| formula | space group | functional | mean density of states in a window of roughly ±0.2 eV centred on EF [states/eV per atom] |
|---|---|---|---|
| Zr4ZnAlC2 | P-6m2 | GGA-PBEsol | 0.650 |